Task: estimate the DFT-r2SCAN result for an In atom (neighbours O at 2.12, 2.13, 2.18, 2.55 and 2.57 Å; H at 1.77 Å; nearest metal Ga at 3.31 Å; 1.77 Å from the defect) at an O vacancy holding one H (charge 0; as H on metal; the missing O was bonded to 1 In, 1 Ga and 2 Zn; nearest metals Ga at 1.8 Å, Zn at 2.1 Å, In at 2.4 Å, Zn at 2.5 Å and Ga at 3.5 Å) in amorphous InGaZnO4 (cooled at 3 K/ps) (remark: not checked against measurements; a learned potential made the glass; it may ionize in a larger cell; this method's Ga and In couplings were 30 to 70% too small in two measured radicals; the isotropic part lacks core polarization; this form is never the stable one in HSE06).
Answer: isotropic part of the ¹¹⁵In hyperfine tensor 195 MHz, ¹¹⁵In hyperfine interaction along the principal axis of weakest coupling 184 MHz, ¹¹⁵In hyperfine interaction along the principal axis of second-strongest coupling 186 MHz and ¹¹⁵In hyperfine coupling tensor principal component (largest in magnitude) 216 MHz